Simulation summary

According to rev-vdW-DF2, the elementary step cyclo[CCHCH(O)CH2CH2CH]* + O* -> cyclo[CCCH2CH2CH(O)CH]* + OH* on the Ru(0001) surface has a C-H distance in the transition state (breaking bond) of 1.55 Å, a H-O distance in the transition state (forming bond) of 1.27 Å, a magnitude of the transition state's imaginary frequency (rigid slab) of 1558 cm-1, a net Bader charge on the adsorbate in the transition state of -1.69 e and a zero-point correction to the forward barrier of -0.16 eV.

At the rev-vdW-DF2 level, N(CH3)3(a) → CH3N(CH2)CH3(a) + H(a) on RhAl(110)-Al/Rh shows a C-H distance in the transition state (breaking bond) of 1.53 Å, a magnitude of the transition state's imaginary frequency (rigid slab) of 981 cm-1, a net Bader charge on the adsorbate in the transition state of -0.26 e and a zero-point correction to the forward barrier of -0.17 eV.

At the rev-vdW-DF2 level, CH2NCH(a) → CHNCH(a) + H(a) on CoAl(110)-Al/Co shows a C-H distance in the transition state (breaking bond) of 1.61 Å, a magnitude of the transition state's imaginary frequency (rigid slab) of 786 cm-1, a net Bader charge on the adsorbate in the transition state of -1.05 e and a zero-point correction to the forward barrier of -0.19 eV.

At the rev-vdW-DF2 level, the reaction CH3CH2CH2CH2* → CH3CH2CH2CH* + H* on Al-terminated θ-CuAl2(001) shows a C-H distance in the transition state (breaking bond) of 1.79 Å, a magnitude of the transition state's imaginary frequency (rigid slab) of 1000 cm-1, a net Bader charge on the adsorbate in the transition state of -1.40 e and a zero-point correction to the forward barrier of -0.17 eV.

At the rev-vdW-DF2 level, the elementary step cyclo[C(CCH)CHCHCHCHCH]* + O* -> cyclo[C(CCH)CCHCHCHCH]* + OH* on the Mo(110) surface shows a C-H distance in the transition state (breaking bond) of 1.64 Å, a H-O distance in the transition state (forming bond) of 1.16 Å, a magnitude of the transition state's imaginary frequency (rigid slab) of 1148 cm-1, a net Bader charge on the adsorbate in the transition state of -2.85 e and a zero-point correction to the forward barrier of -0.13 eV.

At the rev-vdW-DF2 level, the reaction (MeCp)* → cyclo[C(CH2)CHCHCHCH]* + H* on Ir(111) shows a C-H distance in the transition state (breaking bond) of 1.38 Å, a magnitude of the transition state's imaginary frequency (rigid slab) of 611 cm-1, a net Bader charge on the adsorbate in the transition state of -0.03 e and a zero-point correction to the forward barrier of -0.14 eV.

According to rev-vdW-DF2, the surface reaction CH3NC* + O* ⟶ CH2NC* + OH* on the Co(0001) slab has a C-H distance in the transition state (breaking bond) of 1.51 Å, a H-O distance in the transition state (forming bond) of 1.14 Å, a magnitude of the transition state's imaginary frequency (rigid slab) of 1125 cm-1, a net Bader charge on the adsorbate in the transition state of -1.26 e and a zero-point correction to the forward barrier of -0.13 eV.

According to rev-vdW-DF2, the surface reaction CH2* + O* ⟶ CH* + OH* on the Rh(211) slab has a C-H distance in the transition state (breaking bond) of 1.29 Å, a H-O distance in the transition state (forming bond) of 1.28 Å, a magnitude of the transition state's imaginary frequency (rigid slab) of 1283 cm-1, a net Bader charge on the adsorbate in the transition state of -0.86 e and a zero-point correction to the forward barrier of -0.15 eV.

According to rev-vdW-DF2, CH3CH2CH2CH2(a) → CH3CH2CH2CH(a) + H(a) on CoSi(100)-Co/Si has a C-H distance in the transition state (breaking bond) of 1.80 Å, a magnitude of the transition state's imaginary frequency (rigid slab) of 488 cm-1, a net Bader charge on the adsorbate in the transition state of -0.83 e and a zero-point correction to the forward barrier of -0.10 eV.

According to rev-vdW-DF2, the surface reaction CH3CNCH3(ads) → CH3NCCH2(ads) + H(ads) on ScSi(010) with mixed Sc/Si termination (c < a < b) has a C-H distance in the transition state (breaking bond) of 1.71 Å, a magnitude of the transition state's imaginary frequency (rigid slab) of 860 cm-1, a net Bader charge on the adsorbate in the transition state of -2.00 e and a zero-point correction to the forward barrier of -0.17 eV.

According to rev-vdW-DF2, the reaction CH2NH2* → CHNH2* + H* on N/Ti-terminated TiN(100) has a C-H distance in the transition state (breaking bond) of 1.98 Å, a magnitude of the transition state's imaginary frequency (rigid slab) of 486 cm-1, a net Bader charge on the adsorbate in the transition state of -0.52 e and a zero-point correction to the forward barrier of -0.17 eV.

According to rev-vdW-DF2, cleavage of hydrogen from surface-bound CH3CCH3, with CH3CCH2 and H both staying adsorbed, on Al3Ti(110) terminated by aluminum has a C-H distance in the transition state (breaking bond) of 1.56 Å, a magnitude of the transition state's imaginary frequency (rigid slab) of 1177 cm-1, a net Bader charge on the adsorbate in the transition state of -1.54 e and a zero-point correction to the forward barrier of -0.17 eV.

At the rev-vdW-DF2 level, the surface reaction CH3NC(CH3)NCH* + O* ⟶ CH3NC(CH3)NC* + OH* on the Ni(111) slab shows a C-H distance in the transition state (breaking bond) of 1.43 Å, a H-O distance in the transition state (forming bond) of 1.26 Å, a magnitude of the transition state's imaginary frequency (rigid slab) of 1616 cm-1, a net Bader charge on the adsorbate in the transition state of -1.22 e and a zero-point correction to the forward barrier of -0.16 eV.

At the rev-vdW-DF2 level, the reaction CH3CH(CH3)NC(CH3)NC(CH3)CH3* + O* → CH3CH(CH3)NC(CH3)NC(CH2)CH3* + OH* on Cu(111) shows a C-H distance in the transition state (breaking bond) of 1.29 Å, a H-O distance in the transition state (forming bond) of 1.35 Å, a magnitude of the transition state's imaginary frequency (rigid slab) of 915 cm-1, a net Bader charge on the adsorbate in the transition state of -1.00 e and a zero-point correction to the forward barrier of -0.11 eV.

At the rev-vdW-DF2 level, cleavage of hydrogen from surface-bound CHOH, with COH and H both staying adsorbed, on CoSi2(111) terminated by silicon shows a C-H distance in the transition state (breaking bond) of 1.46 Å, a magnitude of the transition state's imaginary frequency (rigid slab) of 705 cm-1, a net Bader charge on the adsorbate in the transition state of -0.77 e and a zero-point correction to the forward barrier of -0.14 eV.

According to rev-vdW-DF2, CHCHCHC(a) → CCHCHC(a) + H(a) on NiAl(110)-Al/Ni has a C-H distance in the transition state (breaking bond) of 1.84 Å, a magnitude of the transition state's imaginary frequency (rigid slab) of 578 cm-1, a net Bader charge on the adsorbate in the transition state of -2.00 e and a zero-point correction to the forward barrier of -0.16 eV.